Computed values

| Crystal | Space group | Theory | Result |
|---|---|---|---|
| CuIn | P6/mmm, No. 191 | r²SCAN | B0 88 GPa |
| Sr3Ag2Au3 | Cmcm, No. 63 | r²SCAN | real permittivity ε′ at 633 nm -5.3; imaginary part of the relative permittivity at 633 nm 14 |
| Yb2BiO2(AsO4) | Cmc2_1, No. 36 | HSE | theoretical band gap 0.87 eV |
| AgSn3Te4 | I4/mmm, No. 139 | r²SCAN+rVV10 | CIELAB lightness L* 85; a* coordinate in CIELAB color space 0.00; CIE b* 1; C* value in CIELAB color space 1 |